Calculated properties

We ran finite-field PBEsol on those unreacted O-H bonds that were held in place (4 per cell) around the step O-H* + SiMe3(OEt) → O-SiMe2(OEt)* + CH4 on α-cristobalite SiO$_{2}$(101) with a single-silanol density of 4.9 nm⁻² (1.6 nm² supercell) (remark: not checked against measurements; each bond is taken as a local mode) and found that its summed infrared intensity of their stretches (before the step, field normal to the surface) is 24 km/mol.
We ran finite-field PBEsol on those unreacted Si-H bonds that were held in place (3 per cell) around the step Si-H* + Hf(MeCp)2Me(OMe) → Si-Hf(MeCp)2(OMe)* + CH4 on H-passivated Si(100)-2×1 surface made up of H–Si–Si–H dimers (1.2 nm² supercell) (remark: not checked against measurements; each bond is taken as a local mode) and found that its summed infrared intensity of their stretches (before the step, field normal to the surface) is 41 km/mol.